Calculated properties

| formula | symmetry | case | functional | remark | result |
|---|---|---|---|---|---|
| non-crystalline ZnSnO3 | - | reaction Sn-O + H2 → Sn-H + H-O of one molecule with one Sn-O bond, at one 2.11 Å bond chosen for a low-lying TS, where the attacked Sn has 6 O neighbors and the leaving O has 1 Zn and 2 Sn, at 116° and 133° to the bond | r²SCAN on r²SCAN+rVV10 geometries | the same calculation in r2SCAN+rVV10 missed its lab check on reaction energies; a learned potential made the glass; other bonds change too; the search is unsure in glasses with a metal; reducing the cations instead may be far more favourable; the molecule falls apart with no barrier; includes a lasting rearrangement of the glass | reaction energy (from the free gas and the empty glass, negative if favourable) 0.46 eV |
| monolayer of WSe2 | - | one impact of a neutral 25 eV H atom, incident along the normal, on a line that passes 0.51 Å from Se at the top and 1.48 Å from W 1.7 Å below the top, slab at 0 K | r²SCAN molecular dynamics | not checked against measurements; the pseudopotentials make the closest collision's repulsion too low; one trajectory, not a mean | number of the slab's bonds left broken 0.00 |
| a single Bi adatom on Si(100)-(2×1), with one Cl on each dimer atom | - | - | r²SCAN+rVV10 | the adatom is metastable, as it's lower once it enters or rearranges the surface | distance to the nearest Cl atom (at its lowest site) 3.93 Å; height above the clean surface's outermost atom (at its lowest site) 2.84 Å; Bader charge (at its lowest site) 0.07 e; magnitude of its Hirshfeld spin moment (at its lowest site) 2.81 μB |
| reaction Al(hfac)Cl2* → Al(hfac)Cl* + Cl* on Al/Cu-terminated θ-CuAl2(101) | - | hfac: hexafluoroacetylacetonate | RPBE//rev-vdW-DF2 | the surface itself rearranges; an earlier saddle may be higher; the reactant is unbound in this method, so this means little | activation barrier from the adsorbed reactant 0.18 eV |
| Ir interstitial in a-GeS2 | - | in the 0 charge state, mean over the most stable site of each cell | r²SCAN | a learned potential made the glass; the guest binds to a flaw of the glass in some cells | Bader charge of Ir 0.03 e; net spin moment 1 μB |
| alpha-Al2O3 | R-3c | complex of C replacing Al and Ca replacing Al, ground-state configuration in each charge state | HSE06 | not checked against measurements | lowest principal value of the elastic dipole (positive if it expands the crystal) (charge -2, Fermi level at the valence band top) 9.1 eV; middle principal value of the elastic dipole (positive if it expands the crystal) (charge -2, Fermi level at the valence band top) 29.1 eV; highest principal value of the elastic dipole (positive if it expands the crystal) (charge -2, Fermi level at the valence band top) 46.5 eV |
| clean NiSi(010) surface (indexed in Pnma with b as the shortest axis) | - | N atom (bonded to 2 H and C, and to Si of the surface) of intact adsorbed MeNH2, θ = 0.89 nm⁻² | r²SCAN ΔSCF on r²SCAN+rVV10 geometries | not checked against measurements; the thin slab distorts; the surface is metastable, as it has a lower form | core-level N 1s binding-energy shift (relative to N bonded to 2 H and C in gaseous MeNH2, after adding the adsorbate-free surface's work function) 0.68 eV; initial-state part of the N 1s shift (relative to N bonded to 2 H and C in gaseous MeNH2, after adding the adsorbate-free surface's work function) 3.94 eV; final-state (screening) part of the N 1s shift (relative to N bonded to 2 H and C in gaseous MeNH2, after adding the adsorbate-free surface's work function) -3.26 eV |
| cubic (zinc blende) Zn0.67Mg0.33O with 8.33 cation% substitutional Na and compensating O vacancies (4.17% of O sites) | - | fully relaxed, single Zn28Mg16Na4O46 SQS | r²SCAN+rVV10 | not checked against measurements | energy relative to the wurtzite phase 41.3 meV per formula unit |
| amorphous In-Ga-Zn-O (In:Ga:Zn = 2:1:1) | - | O atom (bonded to 3 In; 2.81 Å from the defect) at an O vacancy holding one H (charge +1; as H on metal; the missing O was bonded to 3 In and 1 Zn; nearest metals In at 2.0 Å, Zn at 2.0 Å, In at 2.3 Å, In at 2.4 Å and Ga at 3.2 Å) | HSE06 on r²SCAN geometries | such values missed their lab check; a learned potential made the glass | quadrupole coupling C_Q of ¹⁷O 5.38 MHz |
| bare monoclinic HfO2(-111) | - | Cl atom (in Cl3Si; bonded to Si, and to Hf of the surface; Cl-Si 2.22 Å, Cl-surface Hf 2.67 Å) of the adsorbed product of the step SiCl3* → SiCl2* + Cl* (earlier: Si2Cl6 dissociates at its bond to SiCl3; SiCl3 = trichlorosilyl), coverage 0.76 per nm² | HSE06 ΔSCF on r²SCAN+rVV10 geometries | its lab check passed, but had no case like this; the product may have lower forms | core-level Cl 2p3/2 binding energy (from the vacuum level of the adsorbate-free surface, calibrated to one measured line) 204.69 eV |
| gaseous WF5(SMe) | - | name: pentafluoro(methanethiolato)tungsten | binary-encounter-Bethe (BEB) theory on G0W0 levels//ωB97X-D3(BJ) | not checked against measurements | peak total electron-impact ionization cross section 16.1 Å²; electron energy at the peak of the ionization cross section 96 eV |
| MgO | Fm-3m | complex of B replacing Mg and Na replacing Mg, charge +1, spin 1/2, about C1 symmetry, nucleus: Mg with 6 O at 2.05 to 2.15 Å, 2.15 Å from the atom with the most spin | PBEsol on HSE06 geometries | the isotropic part lacks core polarization | isotropic ²⁵Mg hyperfine coupling a 2.04 MHz; axial ²⁵Mg hyperfine coupling b (A∥ = a + 2b) -0.17 MHz |
| initially bare monoclinic WO3(001), after replacing 1.8 O per nm² by S | - | reaction O(surface) + H2S(g) → S(surface) + H2O(g), 1.08 nm² cell | HSE06//r²SCAN+rVV10 | not checked against measurements | mean reaction energy (from zero up to this coverage) 0.13 eV; mean reaction energy (from 0.9 per nm² up to this coverage) 0.13 eV |
| Ru2Si | Pnma | free-standing 0.79 nm diameter [010] nanowire, 15 atoms per repeat, as Ru10Si5 | PBEsol on rescaled r²SCAN geometries | this method missed its lab check on elements' work functions | work function 4.54 eV |
| the reaction SiFI3* → SiFI2* + I* on Si-terminated Mo5Si3(110) | - | - | optB88-vdW//rev-vdW-DF2 | not checked against measurements | reaction energy (each species adsorbed separately) -1.98 eV |
| Ge interstitial in a-W64B20N16 | - | atom relaxed after insertion at the largest voids, unweighted mean over sites | r²SCAN | this method missed its lab check; a learned potential made the glass; a lower path may be missing; the glass settled further at some sites; single hops understate the barrier to diffusion | barrier of the easiest single hop 1.78 eV; solution energy at the easiest hop's saddle (against bulk Ge) 2.70 eV |